formula & system & theory & remark & result \\
\hline
monoclinic (P21/c) Hf0.5Zr0.5O2 with uncompensated vacancies on 1.56% of the O sites & clamped to the polar phase's (001) plane at +2% biaxial strain, in its own lowest orientation, one quasi-random Hf16Zr16O63 cell & DFT (r2SCAN) & not checked against measurements & orientationally averaged static dielectric constant, clamped cell 18.7; low-frequency clamped dielectric constant normal to the film, long and twofold axes in-plane 21.4; mean high-frequency relative permittivity 4.85; minimum principal static dielectric constant (clamped, constant strain) 15.7; second-largest principal static permittivity at constant strain 19.0; highest principal static relative permittivity at constant strain 21.5 \\
TiO2 (anatase, 8 f.u. cell, 2 Sn in place of Ti) & one quasi-random cell, stress-free, space group C2/m, the ideal anatase cell's axes a ≤ b, single domain at 0 K and fixed strain & DFT (LDA) & the same calculation in r2SCAN+rVV10 missed its lab check & average static dielectric constant 34.8; ε_s along a 47.4; static ε_r along b 37.6; static permittivity parallel to the c axis 19.2 \\